{"compound": "Sc3CoBC3", "space_group": "Cm", "system": "+0.75% uniaxial strain along [100]", "method": "DFT (LDA)", "mean atomic volume [Å³/atom]": 11}
{"compound": "gallium scandium oxide (Ga₃ScO₆)", "space_group": "Cm", "method": "DFT-PBE", "calculated minimum vertical band gap [eV]": 2.401}
{"compound": "vanadium tungsten oxide (VWO₅)", "space_group": "Pmm2", "system": "(001) in-plane biaxial strain of +4.5%, no out-of-plane cell relaxation", "method": "DFT-PBE", "density of states within about 0.4 eV of the Fermi energy [states/eV per atom]": 0.272, "spin polarization near the Fermi level [%]": 30.71, "maximum spin magnetic moment on a single atom [μB]": 0.666, "energy relative to the unstrained structure [meV atom⁻¹]": 66.08, "mean in-plane stress σ_∥ (positive = tensile) [GPa]": 16.34}
{"compound": "NiAl (nickel monoaluminide)", "space_group": "R3̄m", "system": "C2/m before relaxation", "method": "DFT (LDA)", "calculated band gap E_g [eV]": 0.0, "experiment": "NiAl (CsCl structure, Pm-3m): band gap 0 eV (metallic, no gap)"}
{"compound": "SnGe₂SiO₈", "space_group": "P2", "method": "DFT-PBE", "remark": "doubtful", "hole effective mass (harmonic mean over directions) [mₑ]": 2.084}
{"compound": "Li-Ga compound LiGa₂", "space_group": "P6/mmm", "method": "DFT-PBEsol", "lowest ω_opt(Γ) (< 0 if imaginary) [cm⁻¹]": 64.52}
{"compound": "yttrium scandium gallium nitride (YSc₂Ga₂N₅)", "space_group": "R3̄m", "method": "DFT-PBEsol", "lowest ω_opt(Γ) (< 0 if imaginary) [cm⁻¹]": 76.22}
{"compound": "Te2MoO9", "space_group": "Cmmm", "method": "HSE06@PBE", "calculated minimum vertical band gap [eV]": 2.999}
{"compound": "BN (boron nitride)", "space_group": "P6̄m2", "system": "under biaxial strain of +3% in the (0001) plane", "method": "DFT (LDA)", "remark": "doubtful: the k-points may have missed a band edge, or a crossing of bands", "CBM effective mass [mₑ]": 0.77}
{"compound": "sodium copper bromide (NaCuBr₂)", "space_group": "R3̄m", "method": "PET-OMAD-S (machine-learned potential)", "mean atomic volume [Å³/atom]": 22}
{"compound": "GaSb (gallium(III) antimonide)", "space_group": "R3̄m", "system": "external pressure of 2 GPa", "method": "BLYP", "remark": "doubtful: it relaxed to a cell whose proportions differ from the given one's by over 8%", "density of states within about 0.2 eV of the Fermi energy [states/eV per atom]": 0.597, "mean magnitude of the group velocity on the Fermi surface [10⁵ m/s]": 10.10}
{"compound": "TiSn2S3Se3", "space_group": "P3m1", "system": "+2.4% biaxial strain in the (0001) plane", "method": "PBE+D3(BJ)", "mean atomic volume [Å³/atom]": 23}
{"compound": "lithium copper fluoride (Li₄CuF₅)", "space_group": "I4/mmm", "method": "DFT-PBE", "remark": "doubtful: it includes the strain energy of another functional's geometry", "formation energy per atom [eV/atom]": -2.5}
{"compound": "Ruddlesden-Popper Sr₃Fe₂O₆", "system": "under biaxial strain of +2.4% in the (110) plane", "method": "rigid-ion Morse (force field)", "mean atomic volume [Å³/atom]": 14}
{"compound": "Li-Ag-Ga compound LiAg₂Ga", "space_group": "Fm3̄m", "method": "DFT-PBEsol", "remark": "without LO-TO splitting", "maximum zone-center phonon frequency (no LO-TO splitting) [cm⁻¹]": 351}
{"compound": "Hf-V-Mn compound HfVMn", "space_group": "Imma", "system": "uniaxially strained by -1% along [001]", "method": "DFT-PBE", "density of states within about 0.2 eV of the Fermi energy [states/eV per atom]": 0.678, "energy relative to the unstrained structure [meV atom⁻¹]": 0.756, "tension-positive uniaxial stress [GPa]": -1.550}
{"compound": "hafnium tantalum nitride (HfTaN₂)", "space_group": "P4/nmm", "method": "DFT-PBEsol", "remark": "doubtful: it includes the strain energy of another functional's geometry", "formation energy per atom [eV/atom]": -1.5}
{"compound": "WSSe", "system": "2D form, isotropic in-plane strain of -1.5%", "method": "Stillinger-Weber (force field)", "remark": "without LO-TO splitting", "maximum zone-center phonon frequency (no LO-TO splitting) [cm⁻¹]": 482}
{"compound": "palladium bismuth aluminum bromide (Pd₃Bi₂AlBr₂)", "space_group": "I4̄m2", "method": "PBE+D3(BJ)", "mean atomic volume [Å³/atom]": 23}
{"compound": "GaBNP", "space_group": "P3m1", "method": "DFT-PBEsol", "mean atomic volume [Å³/atom]": 12}
{"compound": "NaCr4F13", "space_group": "I-4", "method": "PBE+U", "net magnetic moment μ [Bohr magnetons per atom]": 0.0}
{"compound": "barium sodium sulfide (BaNa₂S₂)", "space_group": "P3̄m1", "system": "lattice fixed to that of BaAg₂S₂", "method": "HSE06@PBE", "calculated minimum vertical band gap [eV]": 4.315}
{"compound": "cobalt silver silicide (CoAgSi₂)", "space_group": "Pmn2₁", "method": "DFT-PBEsol", "formation energy per atom [eV/atom]": 0.0}
{"compound": "1T-VTe2", "space_group": "P-3m1", "method": "DFT (LDA)", "density of states within about 0.2 eV of the Fermi energy [states/eV per atom]": 0.820, "mean magnitude of the group velocity on the Fermi surface [10⁵ m/s]": 3.082, "spin polarization near the Fermi level [%]": 0.16, "maximum spin magnetic moment on a single atom [μB]": 0.247}
{"compound": "yttrium nickel boride (YNi₄B)", "space_group": "P6/mmm", "method": "LAK", "remark": "doubtful: it includes the strain energy of another functional's geometry", "formation energy per atom [eV/atom]": -0.3}
{"compound": "24R-SiC", "space_group": "R3m", "method": "DFT-HSE06", "calculated minimum vertical band gap [eV]": 3.837, "experiment": "SiC (cubic, F-43m): smallest direct gap 6.0 eV (300 K)"}
{"compound": "Ga₅AsSb₄", "space_group": "Imm2", "method": "DFT-PBE", "mean atomic volume [Å³/atom]": 29}
{"compound": "lanthanum gold titanium oxide (LaAuTi₂O₆)", "space_group": "P4/mmm", "method": "DFT-PBE", "elastic stiffness c33 [GPa]": 282.6, "elastic stiffness c44 [GPa]": 40.35}
{"compound": "Mo₆SbS₈", "space_group": "R3̄", "method": "DFT-PBE", "mean atomic volume [Å³/atom]": 19}
{"compound": "iron nitride (Fe₃N₄)", "space_group": "Fd3̄m", "system": "lattice fixed to that of Fe₃O₄", "method": "PBE+U", "remark": "doubtful", "density of states within about 0.4 eV of the Fermi energy [states/eV per atom]": 0.390, "spin polarization near the Fermi level [%]": 48.03}
{"compound": "hcp Al", "space_group": "P63/mmc", "system": "started as hcp", "method": "LAK", "density of states within about 0.2 eV of the Fermi energy [states/eV per atom]": 0.382, "mean magnitude of the group velocity on the Fermi surface [10⁵ m/s]": 15.17, "structural energy difference ΔE relative to the fcc phase [meV atom⁻¹]": 38.13}
{"compound": "cesium thallium bromide (CsTlBr₂)", "space_group": "P3̄m1", "method": "DFT-PBE", "mean atomic volume [Å³/atom]": 44}